Formula & Space group & Theory & Remark & Result \\
\hline
aluminum diboride & P6/mmm, hexagonal & hybrid DFT (HSE06) & - & near-Fermi-level density of states (DOS, window half-width ≈ 0.2 eV) 0.108 states/eV per atom \\
NaLiBaSnO4 & I-4 & DFT (LDA) & doubtful: it includes the strain energy of another functional's geometry & mixing enthalpy with respect to I-42m Li2BaSnO4 and I-42m Na2BaSnO4 -13.70 meV/atom \\